| formula | symmetry | case | theory | result |
|---|---|---|---|---|
| VF₄ (vanadium tetrafluoride) | P2₁/c, No. 14 | (100) surface plane, outermost layer F, subsurface F and V | r²SCAN+U+rVV10 | moment within spheres of topmost atoms (V) 0.75 μB |
| Gd2Ti2O7 | C2/m | (010) surface, ending in Gd over 2 O | r²SCAN | moment within spheres of topmost atoms (Gd) 6.79 μB |
| CoPd₂Te₂ | Ibam, No. 72 | (110) surface plane, outermost layer Pd, subsurface Te | r²SCAN | moment within spheres of topmost atoms (Co) 1.75 μB |
| C16H14FeN6S4 | P-1 | (10-1) surface, ending in S over S (out of CS), C (out of CS), H, C and H3N | r²SCAN+rVV10 | moment within spheres of topmost atoms (Fe) 3.28 μB |